Calculated properties

YCd₂BiO₆ in R3 by GGA-PBEsol → Θ_D (elastic) 378.2 K
Sc₃Co₆In₂Ga in C2/m by GGA-PBEsol → Θ_D (elastic) 417.8 K
CoIn₂ in P4/mmm by GGA-PBEsol → Θ_D (elastic) 312.3 K
YCd₂NbO₆ in R3 by GGA-PBEsol → Θ_D (elastic) 426.4 K